DFT results

(Ca, Si)-codoped w-AlN with Ca on 8.33% and Si on 8.33% of cation sites, (0001) growth plane, -1% biaxial strain, one quasi-random Al40Ca4Si4N48 simulation cell, free of domain walls; DFT-LDA (remark: not checked against measurements); 33 component of the piezoelectric stress tensor e: 1.47 C/m2; 31 component of the piezoelectric stress tensor e: -0.63 C/m2; 15 component of the piezoelectric stress tensor e: -0.50 C/m2; effective e31 of a clamped film: -1.13 C/m2
polar orthorhombic (Pca21) HfO2 with Be on 3.12% of the cation sites and compensating vacancies on 1.56% of the O sites, biaxially strained (+2%) (111) film, one Hf31BeO63 special quasi-random supercell, monodomain state, direction 1 the long axis and direction 3 the polar axis, with P measured from fluorite; r²SCAN (remark: not checked against measurements); 33 component of the piezoelectric stress tensor e: -1.74 C/m2; 31 component of the piezoelectric stress tensor e: -2.90 C/m2; 32 component of the piezoelectric stress tensor e: -1.72 C/m2; 15 component of the piezoelectric stress tensor e: -0.35 C/m2; 24 component of the piezoelectric stress tensor e: 0.55 C/m2
polar orthorhombic (Pca21) HfO2 with Ca on 6.25% of the cation sites and compensating vacancies on 3.12% of the O sites, zero stress, single Hf30Ca2O62 SQS, single domain, axis 1 ∥ long axis, axis 3 ∥ P (fluorite reference); GGA-PBEsol (remark: not checked against measurements); 33 component of the piezoelectric stress tensor e: -1.11 C/m2; 31 component of the piezoelectric stress tensor e: -1.11 C/m2; 32 component of the piezoelectric stress tensor e: -1.36 C/m2; 15 component of the piezoelectric stress tensor e: -0.18 C/m2; 24 component of the piezoelectric stress tensor e: 0.56 C/m2
polar orthorhombic (Pca21) HfO2 with Ti on 6.25% of the cation sites, (001) film at 0% biaxial strain, one quasi-random Hf30Ti2O64 cell, single domain, axis 1 the long one and 3 along the polarization as counted from fluorite; DFT-LDA (remark: not checked against measurements); 33 component of the piezoelectric stress tensor e: -1.52 C/m2; 31 component of the piezoelectric stress tensor e: -1.58 C/m2; 32 component of the piezoelectric stress tensor e: -1.52 C/m2; 15 component of the piezoelectric stress tensor e: -0.26 C/m2; 24 component of the piezoelectric stress tensor e: 0.76 C/m2
W-doped polar orthorhombic (Pca2_1) HfO2 with W on 12.5% of the cation sites and compensating vacancies on 6.25% of the cation sites, zero stress, single Hf26W4O64 SQS, single domain, axis 1 ∥ long axis, axis 3 ∥ P (fluorite reference); DFT-LDA (remark: not checked against measurements); 33 component of the piezoelectric stress tensor e: -1.76 C/m2; 31 component of the piezoelectric stress tensor e: -2.59 C/m2; 32 component of the piezoelectric stress tensor e: -2.31 C/m2; 15 component of the piezoelectric stress tensor e: -0.37 C/m2; 24 component of the piezoelectric stress tensor e: 0.63 C/m2
polar orthorhombic (Pca21) Hf0.5Zr0.5O2 with Gd on 18.8% of the cation sites and compensating vacancies on 4.69% of the O sites, zero stress, single Hf13Zr13Gd6O61 SQS, single domain, axis 1 ∥ long axis, axis 3 ∥ P (fluorite reference); r²SCAN (remark: not checked against measurements; the polar phase is strongly distorted; a more distorted form of the stress-free polar phase is lower); 33 component of the piezoelectric stress tensor e: -0.45 C/m2; 31 component of the piezoelectric stress tensor e: -0.01 C/m2; 32 component of the piezoelectric stress tensor e: -0.49 C/m2; 15 component of the piezoelectric stress tensor e: 0.04 C/m2; 24 component of the piezoelectric stress tensor e: 0.58 C/m2
(Zn, Ge)-codoped w-AlN with Zn on 8.33% and Ge on 8.33% of cation sites, σ = 0, monodomain, single SQS configuration, Al40Zn4Ge4N48; r2SCAN+rVV10 (remark: not checked against measurements); 33 component of the piezoelectric stress tensor e: 1.37 C/m2; 31 component of the piezoelectric stress tensor e: -0.56 C/m2; 15 component of the piezoelectric stress tensor e: -0.32 C/m2; effective e31 of a clamped film: -0.94 C/m2
polar orthorhombic (Pca21) ZrO2 with Ba on 3.12% of the cation sites and compensating vacancies on 1.56% of the O sites, biaxially strained (+2%) (111) film, one Zr31BaO63 special quasi-random supercell, monodomain state, direction 1 the long axis and direction 3 the polar axis, with P measured from fluorite; GGA-PBEsol (remark: not checked against measurements); 33 component of the piezoelectric stress tensor e: -1.43 C/m2; 31 component of the piezoelectric stress tensor e: -2.26 C/m2; 32 component of the piezoelectric stress tensor e: -2.08 C/m2; 15 component of the piezoelectric stress tensor e: -0.46 C/m2; 24 component of the piezoelectric stress tensor e: 0.66 C/m2
(Li, Hf)-codoped w-GaN with Li on 8.33% and Hf on 16.7% of cation sites, σ = 0, monodomain, single SQS configuration, Ga36Hf8Li4N48; r²SCAN (remark: not checked against measurements); 33 component of the piezoelectric stress tensor e: 1.47 C/m2; 31 component of the piezoelectric stress tensor e: -0.39 C/m2; 15 component of the piezoelectric stress tensor e: -0.26 C/m2; effective e31 of a clamped film: -0.97 C/m2
Si-doped polar orthorhombic (Pca2_1) HfO2 with Si on 3.12% of the cation sites and uncompensated vacancies on 3.12% of the O sites, zero stress, single Hf31SiO62 SQS, single domain, axis 1 ∥ long axis, axis 3 ∥ P (fluorite reference); r²SCAN (remark: not checked against measurements); 33 component of the piezoelectric stress tensor e: -1.45 C/m2; 31 component of the piezoelectric stress tensor e: -1.59 C/m2; 32 component of the piezoelectric stress tensor e: -1.17 C/m2; 15 component of the piezoelectric stress tensor e: -0.25 C/m2; 24 component of the piezoelectric stress tensor e: 0.84 C/m2
polar orthorhombic (Pca21) HfO2 with Sn on 6.25% of the cation sites and uncompensated vacancies on 1.56% of the O sites, stress-free, one quasi-random Hf30Sn2O63 cell, single domain, axis 1 the long one and 3 along the polarization as counted from fluorite; r2SCAN+rVV10 (remark: not checked against measurements); 33 component of the piezoelectric stress tensor e: -1.38 C/m2; 31 component of the piezoelectric stress tensor e: -1.87 C/m2; 32 component of the piezoelectric stress tensor e: -1.61 C/m2; 15 component of the piezoelectric stress tensor e: -0.30 C/m2; 24 component of the piezoelectric stress tensor e: 0.59 C/m2
(Zn, Si)-codoped w-AlN with Zn on 16.7% and Si on 16.7% of cation sites, (0001) growth plane, +3% biaxial strain, one quasi-random Al32Zn8Si8N48 simulation cell, free of domain walls; r²SCAN (remark: not checked against measurements); 33 component of the piezoelectric stress tensor e: 1.70 C/m2; 31 component of the piezoelectric stress tensor e: -0.27 C/m2; 15 component of the piezoelectric stress tensor e: -0.09 C/m2; effective e31 of a clamped film: -0.81 C/m2
polar orthorhombic (Pca21) HfO2 with Ca on 3.12% of the cation sites and compensating vacancies on 1.56% of the O sites, (111) film at -2% biaxial strain, one quasi-random Hf31CaO63 cell, single domain, axis 1 the long one and 3 along the polarization as counted from fluorite; GGA-PBEsol (remark: not checked against measurements); 33 component of the piezoelectric stress tensor e: -1.59 C/m2; 31 component of the piezoelectric stress tensor e: -1.01 C/m2; 32 component of the piezoelectric stress tensor e: -1.49 C/m2; 15 component of the piezoelectric stress tensor e: -0.11 C/m2; 24 component of the piezoelectric stress tensor e: 0.67 C/m2
polar orthorhombic (Pca21) HfO2 with Ga on 18.8% of the cation sites and compensating vacancies on 4.69% of the O sites, zero stress, single Hf26Ga6O61 SQS, single domain, axis 1 ∥ long axis, axis 3 ∥ P (fluorite reference); r2SCAN+rVV10 (remark: not checked against measurements); 33 component of the piezoelectric stress tensor e: -1.38 C/m2; 31 component of the piezoelectric stress tensor e: -0.90 C/m2; 32 component of the piezoelectric stress tensor e: -0.99 C/m2; 15 component of the piezoelectric stress tensor e: -0.04 C/m2; 24 component of the piezoelectric stress tensor e: 0.46 C/m2
oxygen-deficient ferroelectric o-phase ZrO2 (Pca2_1), uncompensated, O-site vacancy fraction 1.56%, Zr32O63 cell, single-domain (111) film at +2% equibiaxial strain, index 1 for the long axis and 3 for the direction of polarization with respect to fluorite; GGA-PBEsol (remark: not checked against measurements); 33 component of the piezoelectric stress tensor e: -1.70 C/m2; 31 component of the piezoelectric stress tensor e: -2.21 C/m2; 32 component of the piezoelectric stress tensor e: -1.99 C/m2; 15 component of the piezoelectric stress tensor e: -0.37 C/m2; 24 component of the piezoelectric stress tensor e: 0.81 C/m2
wurtzite Al0.83Sc0.17N with 16.7% In on the cation sublattice, σ = 0, monodomain, single SQS configuration, Al32Sc8In8N48; GGA-PBEsol (remark: not checked against measurements); 33 component of the piezoelectric stress tensor e: 1.74 C/m2; 31 component of the piezoelectric stress tensor e: -0.66 C/m2; 15 component of the piezoelectric stress tensor e: -0.35 C/m2; effective e31 of a clamped film: -1.43 C/m2
polar o-Hf0.5Zr0.5O2 with 6.25% of the cations replaced by Si, biaxially strained (-1%) (111) film, one Hf15Zr15Si2O64 special quasi-random supercell, monodomain state, direction 1 the long axis and direction 3 the polar axis, with P measured from fluorite; GGA-PBEsol (remark: not checked against measurements); 33 component of the piezoelectric stress tensor e: -2.03 C/m2; 31 component of the piezoelectric stress tensor e: -2.15 C/m2; 32 component of the piezoelectric stress tensor e: -1.80 C/m2; 15 component of the piezoelectric stress tensor e: -0.44 C/m2; 24 component of the piezoelectric stress tensor e: 0.95 C/m2
polar o-ZrO2 with 12.5% of the cations replaced by Ce, zero stress, single Zr28Ce4O64 SQS, single domain, axis 1 ∥ long axis, axis 3 ∥ P (fluorite reference); GGA-PBEsol (remark: not checked against measurements); 33 component of the piezoelectric stress tensor e: -1.67 C/m2; 31 component of the piezoelectric stress tensor e: -1.27 C/m2; 32 component of the piezoelectric stress tensor e: -1.63 C/m2; 15 component of the piezoelectric stress tensor e: -0.15 C/m2; 24 component of the piezoelectric stress tensor e: 0.78 C/m2
wurtzite Al0.75Sc0.25N with 8.33% Ga on the cation sublattice, (0001) growth plane, -1% biaxial strain, one quasi-random Al32Sc12Ga4N48 simulation cell, free of domain walls; DFT-LDA (remark: not checked against measurements); 33 component of the piezoelectric stress tensor e: 2.00 C/m2; 31 component of the piezoelectric stress tensor e: -0.77 C/m2; 15 component of the piezoelectric stress tensor e: -0.37 C/m2; effective e31 of a clamped film: -1.80 C/m2
wurtzite ZnO, (0001) film at +1% biaxial strain, single domain; DFT-LDA (remark: not checked against measurements); 33 component of the piezoelectric stress tensor e: 1.44 C/m2; 31 component of the piezoelectric stress tensor e: -0.60 C/m2; 15 component of the piezoelectric stress tensor e: -0.50 C/m2; effective e31 of a clamped film: -1.39 C/m2
orthorhombic Pca2₁ HfO2, (101) film, -2% biaxial strain, single domain, axis 1 = long axis, axis 3 ∥ P (fluorite reference); r²SCAN (remark: not checked against measurements); 33 component of the piezoelectric stress tensor e: -1.51 C/m2; 31 component of the piezoelectric stress tensor e: -1.67 C/m2; 32 component of the piezoelectric stress tensor e: -1.74 C/m2; 15 component of the piezoelectric stress tensor e: -0.28 C/m2; 24 component of the piezoelectric stress tensor e: 0.63 C/m2
(Mg, V)-codoped w-AlN with Mg on 4.17% and V on 2.08% of cation sites, σ = 0, monodomain, single SQS configuration, Al45Mg2VN48; DFT-LDA (remark: not checked against measurements); 33 component of the piezoelectric stress tensor e: 1.71 C/m2; 31 component of the piezoelectric stress tensor e: -0.66 C/m2; 15 component of the piezoelectric stress tensor e: -0.34 C/m2; effective e31 of a clamped film: -1.22 C/m2
wurtzite AlN doped with Sc (25% of all cation sites), with the dopants filling adjacent c-planes in sequence, fully relaxed Al36Sc12N48 supercell, single-domain; r²SCAN; 33 component of the piezoelectric stress tensor e: 1.35 C/m2; 31 component of the piezoelectric stress tensor e: -0.46 C/m2; 15 component of the piezoelectric stress tensor e: -0.42 C/m2; effective e31 of a clamped film: -0.97 C/m2